* zincite (zinc oxide), Ag dopant on a Zn site, charge +1, spin 1, about Cs symmetry, nucleus: Zn with 4 O at 1.95 to 2.03 Å, 3.24 Å from the atom with the most spin: r2SCAN on HSE06 geometries (remark: the isotropic part lacks core polarization) isotropic hyperfine coupling constant of ⁶⁷Zn -5.40 MHz, axial component (A∥ − A$_{iso}$)/2 of the ⁶⁷Zn hyperfine tensor 0.60 MHz
* monoclinic IGZO (InGaZnO$_{4}$) in P2/m, no. 10, Ga–N defect pair (Ga$_{Zn}$–N$_{O}$), Ga and Zn ordered in rows, charge +1, spin 1/2, on the O site with 2 Ga and 2 Zn at a mean 2.03 Å, about Cs symmetry, nucleus: Zn with 4 O at 1.93 to 2.02 Å, 2.55 Å from the atom with the most spin: r2SCAN on HSE06 geometries (remark: the isotropic part lacks core polarization) isotropic hyperfine coupling constant of ⁶⁷Zn -18.8 MHz, axial component (A∥ − A$_{iso}$)/2 of the ⁶⁷Zn hyperfine tensor 2.58 MHz